AM05 predicts that MgZrNi₂ (space group P4₂/mmc, no. 131) (remark: doubtful: it includes the strain energy of another functional's geometry) has a formation energy per atom of -0.2 eV atom⁻¹.

SevenNet-l3i5 (machine-learned potential) gives Ni₅GaSi (space group P4/mmm, no. 123) a formation energy per atom of -0.4 eV atom⁻¹.

PET-OMat-S (machine-learned potential) gives TiNb₄N₅ (space group C2/m, no. 12) a formation energy per atom of -1.1 eV atom⁻¹.

PBEsol predicts that Al₂In₂NPAs₂ (space group Amm2, no. 38) has a formation energy per atom of -0.3 eV atom⁻¹.

r2SCAN predicts that CsLaSi2O6 (space group P4/mmm) has a formation energy per atom of -2.6 eV atom⁻¹.

MACE-MPA-0 (machine-learned potential) gives MnPt₇ (space group I4/mmm, no. 139) a formation energy per atom of -0.2 eV atom⁻¹.

PET-MAD-S 1.6 (machine-learned potential) gives zinc germanium nitride (ZnGeN₂) (space group R3m, no. 160) a formation energy per atom of -0.2 eV atom⁻¹.

HSE06+D3(BJ) predicts that Hf3NbS8 (space group R-3m) (remark: doubtful: it includes the strain energy of another functional's geometry) has a formation energy per atom of -1.6 eV atom⁻¹.

r²SCAN+rVV10 predicts that ZrCrP (space group Pnma, no. 62) has a formation energy per atom of -1.0 eV atom⁻¹.

HSE06 predicts that SnSiO₄ (space group P321, no. 150) has a formation energy per atom of -2.1 eV atom⁻¹.

r2SCAN gives RuPt₂NiAl₄ (space group Cmmm, no. 65) a formation energy per atom of -0.9 eV atom⁻¹.

PBEsol predicts that Y₂Mn₃NiSi₄ (space group P4̄m2, no. 115) has a formation energy per atom of -0.7 eV atom⁻¹.